compound & symmetry & functional & result \\
\hline
NaCl-type ScP & - & r2SCAN+rVV10 & magnetic moment 0.00 μB per atom \\
Au on 2-plane MgS on InP(110) & - & PBEsol & log10 of the gap-state density at midgap 13.20 per eV and cm²; work of separation 1.23 J/m2 \\
H in Ir with 100 ppm Ti at 530 °C & - & PBE with harmonic transition-state theory and trapping & log₁₀[Φ/(mol m⁻¹ s⁻¹ Pa^(−1/2))] -15.72 \\
GaP:Mg ([Mg] = 1.5×10¹³ cm⁻³, ε = +0.5%) & - & effective-mass theory with HSE06 parameters and dopant level, in ionisation statistics & temperature at which carriers freeze out 52.6 K \\
Na$_3$Tb$_5$Cl$_{18}$ & P$\bar{6}$, No. 174 & r2SCAN+rVV10 & theoretical density 4.26 g/cm³; E$_{hull}$ (compound itself excluded from the hull) 9 meV per atom \\
AcPdSi & I4$_1$md, No. 109 & r2SCAN & theoretical density 8.32 g/cm³; E$_{hull}$ (compound itself excluded from the hull) -34 meV per atom; cohesive energy 5.03 eV atom⁻¹; DOS at E$_F$ 0.57 per eV per atom \\
TbBe$_2$Si$_2$(116) surface & I4/mmm, No. 139 & r2SCAN & work function φ 3.99 eV \\
LiZrTe$_2$ & P$\bar{3}$m1, No. 164 & r2SCAN+rVV10 & ΔH$_f$ -1.12 eV atom⁻¹ \\
ZnIn$_2$Al$_2$O$_7$ & R3m, No. 160 & r2SCAN & volume 11.1 Å^3/atom \\
CaAlGeH & P3m1, No. 156 & r2SCAN+rVV10 & magnetic moment 0.00 μB per atom \\
LiLa$_3$ & Pm$\bar{3}$m, No. 221 & PBE & volume 33.5 Å^3/atom \\
Pt/Ru(0001) under +1.5% strain at 300 °C and 10000 Pa & - & VASP (RPBE) & energy of the most favorable exchange with the second layer 0.74 eV; barrier for the reaction of atomic oxygen with atomic hydrogen 0.96 eV; energy barrier for the OH + H reaction 0.62 eV; cleaning time (log10 of the value in seconds) -3.33 \\